First-principles data

## the gas-phase ion-pair formation e⁻ + GeCl2(PH3) → GeCl(PH3)⁺ + Cl⁻ + e⁻
PBE0-D3(BJ)//ωB97X-D3(BJ) results
remark: not checked against measurements
thermodynamic threshold energy at 0 K: 7.00 eV

## Ni2Al3 (P-3m1), jump of one host Ni atom into a neighboring Ni vacancy, 2.72 Å jump with fractional vector 0.33, 0.67, -0.29
LAK + a wind-force scattering model results
remark: the same calculation in r2SCAN missed its lab check; its sign is often wrong in transition metals
wind effective charge–resistivity product K for current along the hop direction (negative if the atom is pushed with the electrons): -389 μΩ-cm

## reduced-density amorphous InGaZnO₄ (ρ = 4.75 g cm⁻³), Zn atom (bonded to 4 O; 3.83 Å from the defect) at interstitial H (charge -1; as H on metal; nearest metals Ga at 1.6 Å, Zn at 2.4 Å, Ga at 3.3 Å, Zn at 3.4 Å and Zn at 3.5 Å)
HSE06 on r²SCAN geometries results
remark: such values missed their lab check; a learned potential made the glass; usually not the lowest form at this charge
⁶⁷Zn C_Q: 24.8 MHz

## gaseous MoF5(OH), name: pentafluoro(hydroxo)molybdenum
B2GP-PLYP-D3(BJ)//ωB97X-D3(BJ) results
remark: not checked against measurements
vertical ionization energy: 13.71 eV
first adiabatic ionization energy: 11.79 eV
VEA: 2.91 eV
AEA: 3.63 eV
vertical photodetachment energy of the anion: 4.03 eV

## gas-phase DEA reaction GaF₂I + e⁻ → GaFI⁻ + F
CCSD(T)//ωB97X-D3(BJ) results
remark: not checked against measurements
thermodynamic threshold energy at 0 K: 2.09 eV

## hydroxylated monoclinic HfO₂(1̄11) surface (2.3 terminal OH/nm², 2.3 bridging OH/nm²), C atom (in C4H11HfN2; bonded to 2 H, N and Hf) of the adsorbed product of the step O-Hf(NMe2)3* → O-Hf(NMe2)(NMeCH2)* + HNMe2 (earlier: Hf(NMe2)4 binds at O-H and loses NMe2 as HNMe2), adsorbate coverage of 0.76 per nm²
PBEsol ΔSCF on r²SCAN+rVV10 geometries results
remark: not checked against measurements; the product may have lower forms
C 1s core-level shift with respect to C bound to 3 H and N in gas-phase Hf(NMe2)4: -2.29 eV

## gas-phase dissociation ZnCl(OtBu)⁻ → Zn(OtBu) + Cl⁻
ωB97M-V//ωB97X-D3(BJ) results
remark: not checked against measurements
D(0 K): 1.71 eV

## a parallel bilayer of PtS2 on H-MoTe2 midway between AbA BcA and AbA CaB stacking, sites lettered from the bottom, anions in capitals, strained to a common lattice
rev-vdW-DF2 in Quantum ESPRESSO on VASP's geometries results
remark: not checked against measurements; sensitive to the choice of valence shells
energy with respect to AbA BcA stacking: 33.06 meV per unit cell

## Al-doped rutile TiO₂ with 2 Al replacing Ti and 1 O vacancy per 16 formula units, lowest arrangement found, (110) film strained 50% of the way to the lattice of SnO2, space group Cm
GGA-PBEsol results
remark: not checked against measurements; the rutile cell can't hold a distortion that may lower it; for one orientation of the dopants
lowest zone-center optical phonon frequency of the 47-atom cell without LO-TO splitting: 54 cm-1
maximum zone-center optical frequency ω_max for the 47-atom cell excluding LO-TO splitting: 868 cm-1

## the aqueous cleavage of the Si-O bond of Si(OH)3-OZr(OH)3 (a cluster model of a silicate of Zr) by HF with H3O⁺, 3 further explicit waters, etchant at 1 mol/L, its parts already together, associative path
r²SCAN-D4/SMD//B3LYP-D4 results
remark: this method missed its lab check; the change with temperature is unreliable; the metal has fewer neighbors than in many solids, so may react far more easily than its film; the metal may hold too few waters; forms with a further bridge, which can be much lower, were left out
common logarithm of the transition-state theory (TST) rate per bond per second with 1 molar pre-associated etchant at 80 °C: 6.2

## alpha-Al₂O₃ (R3̄c), hafnium substituting for aluminum (HfAl), N↑ − N↓ equivalent to 0 μB at q = +1 and 1 μB at q = 0
DD-r²SCAN results
remark: such values missed their lab check
E_em^vert (e⁻ capture, initial q = +1): 1.19 eV
E_abs for electron photoemission to the conduction band from q = 0 (vertical): 3.52 eV
vertical photoluminescence energy for hole capture at charge 0: 6.63 eV
vertical hole photoionization energy of the defect in charge state +1: 8.96 eV

## CoSi (P2₁3), freestanding 0.66-nm-thick (100)-oriented thin film, thickness 12 atomic layers, each face terminated by Co and Si and cut 0.87 Å above the subsurface Co/Si layer, ordered H adatoms on the top face only, areal density 5.2 nm⁻²
PBEsol on rescaled r²SCAN geometries results
remark: this method missed its lab check on elements' work functions
mean work function φ (upper and lower surfaces): 4.69 eV